rhombohedral Ba₃O₄Zn (R-3c, No. 167), temperature: 900, bands: hse06, carriers: holes, doping: 19 / phonons at Γ and the response to a field (r2SCAN+rVV10) / static dielectric constant εs (AMSET input): 20.7 / effective polar optical phonon energy: 47 meV
orthorhombic CeS₇Sr₃ (Imm2, No. 44) / phonons at Γ and the response to a field (r2SCAN+rVV10) / static dielectric constant εs (AMSET input): 13.1 / effective polar optical phonon energy: 31 meV
orthorhombic Cd₂MgSe₃ (Cmc2₁, No. 36), temperature: 600, bands: hse06, carriers: electrons, doping: 19 / phonons at Γ and the response to a field (r2SCAN+rVV10) / static dielectric constant εs (AMSET input): 8.4 / effective polar optical phonon energy: 28 meV
monoclinic Ag₂Ga₂STe₃ (C2, No. 5) / phonons at Γ and the response to a field (r2SCAN+rVV10) / static dielectric constant εs (AMSET input): 11.6 / effective polar optical phonon energy: 22 meV
SrIn2As2 (P2/m) / phonons at Γ and the response to a field (r2SCAN) / static dielectric constant εs (AMSET input): 18.8 / effective polar optical phonon energy: 22 meV
rhombohedral NbNi₂Pb₂Sc (R3m, No. 160) / phonons at Γ and the response to a field (r2SCAN) / static dielectric constant εs (AMSET input): 28.9 / effective polar optical phonon energy: 31 meV
cubic AsGa₄Sb₃ (P-43m, No. 215) / phonons at Γ and the response to a field (r2SCAN+rVV10) / static dielectric constant εs (AMSET input): 16.4 / effective polar optical phonon energy: 29 meV
rhombohedral AsInTeZn (R3m, No. 160) / phonons at Γ and the response to a field (r2SCAN) / static dielectric constant εs (AMSET input): 13.3 / effective polar optical phonon energy: 25 meV
olivine-type GeMg₂S₄ / phonons at Γ and the response to a field (r2SCAN+rVV10) / static dielectric constant εs (AMSET input): 9.1 / effective polar optical phonon energy: 45 meV
wurtzite-stannite Cu₂GeS₄Zn (Pmn2₁, No. 31) / phonons at Γ and the response to a field (r2SCAN) / static dielectric constant εs (AMSET input): 9.8 / effective polar optical phonon energy: 35 meV
trigonal Cd₃STe₂ (P3m1, No. 156) / phonons at Γ and the response to a field (r2SCAN) / static dielectric constant εs (AMSET input): 10.9 / effective polar optical phonon energy: 25 meV
tetragonal CdCu₄S₈Sn₂Zn (P-42m, No. 111) / phonons at Γ and the response to a field (r2SCAN) / static dielectric constant εs (AMSET input): 12.5 / effective polar optical phonon energy: 33 meV
orthorhombic BeCdSe₂ (Pna2₁, No. 33) / phonons at Γ and the response to a field (r2SCAN+rVV10) / static dielectric constant εs (AMSET input): 9.2 / effective polar optical phonon energy: 30 meV
hexagonal antiperovskite Ba₃NSb / phonons at Γ and the response to a field (r2SCAN+rVV10) / static dielectric constant εs (AMSET input): 32.5 / effective polar optical phonon energy: 24 meV
alpha-KNO₃ (Pnma, No. 62) / phonons at Γ and the response to a field (r2SCAN) / static dielectric constant εs (AMSET input): 4.2 / effective polar optical phonon energy: 28 meV
hexagonal F₃La (P6₃/mmc, No. 194) / phonons at Γ and the response to a field (r2SCAN+rVV10) / static dielectric constant εs (AMSET input): 15.3 / effective polar optical phonon energy: 50 meV
monoclinic Li₂Se₃Si (Cc, No. 9) / phonons at Γ and the response to a field (r2SCAN+rVV10) / static dielectric constant εs (AMSET input): 7.1 / effective polar optical phonon energy: 47 meV
tetragonal As₄MgSi₂Zn (I-4, No. 82), temperature: 600, bands: hse06, carriers: holes, doping: 19 / phonons at Γ and the response to a field (r2SCAN) / static dielectric constant εs (AMSET input): 11.9 / effective polar optical phonon energy: 38 meV
wurtzite CdS / phonons at Γ and the response to a field (r2SCAN+rVV10) / static dielectric constant εs (AMSET input): 8.7 / effective polar optical phonon energy: 37 meV
Au4SnO4 (P42/n) / phonons at Γ and the response to a field (r2SCAN) / static dielectric constant εs (AMSET input): 10.4 / effective polar optical phonon energy: 25 meV
monoclinic Cu₂GeS₃TeZn (Cm, No. 8) / phonons at Γ and the response to a field (r2SCAN+rVV10) / static dielectric constant εs (AMSET input): 12.0 / effective polar optical phonon energy: 33 meV
AgHgTeCl (Pbam) / phonons at Γ and the response to a field (r2SCAN+rVV10) / static dielectric constant εs (AMSET input): 14.6 / effective polar optical phonon energy: 13 meV
trigonal Bi₄CdTe₇ (P-3m1, No. 164) / phonons at Γ and the response to a field (r2SCAN+rVV10) / static dielectric constant εs (AMSET input): 64.3 / effective polar optical phonon energy: 16 meV
chalcopyrite AsGa₂P / phonons at Γ and the response to a field (r2SCAN+rVV10) / static dielectric constant εs (AMSET input): 12.2 / effective polar optical phonon energy: 43 meV
wurtz-stannite CdCu₂S₄Si, temperature: 300, bands: hse06, carriers: holes, doping: 19 / phonons at Γ and the response to a field (r2SCAN) / static dielectric constant εs (AMSET input): 9.2 / effective polar optical phonon energy: 29 meV
chalcopyrite As₂BeSn, temperature: 900, bands: hse06, carriers: holes, doping: 19 / phonons at Γ and the response to a field (r2SCAN) / static dielectric constant εs (AMSET input): 13.3 / effective polar optical phonon energy: 29 meV
trigonal As₂Mg₂Zn (P3m1, No. 156), temperature: 900, carriers: electrons, doping: 19 / phonons at Γ and the response to a field (r2SCAN+rVV10) / static dielectric constant εs (AMSET input): 24.7 / effective polar optical phonon energy: 30 meV
SrBiO3 (P21/c) / phonons at Γ and the response to a field (r2SCAN) / static dielectric constant εs (AMSET input): 30.6 / effective polar optical phonon energy: 46 meV
Li2GeS3 (Cmc21) / phonons at Γ and the response to a field (r2SCAN) / static dielectric constant εs (AMSET input): 7.0 / effective polar optical phonon energy: 50 meV
orthorhombic HfS₃Sn (Pnma, No. 62), temperature: 300, carriers: holes, doping: 19 / phonons at Γ and the response to a field (r2SCAN+rVV10) / static dielectric constant εs (AMSET input): 20.6 / effective polar optical phonon energy: 26 meV
Zn4Se3S (P-43m), temperature: 600, bands: hse06, carriers: holes, doping: 19 / phonons at Γ and the response to a field (r2SCAN+rVV10) / static dielectric constant εs (AMSET input): 9.1 / effective polar optical phonon energy: 34 meV
HfSnO4 (Cmmm) / phonons at Γ and the response to a field (r2SCAN) / static dielectric constant εs (AMSET input): 16.4 / effective polar optical phonon energy: 73 meV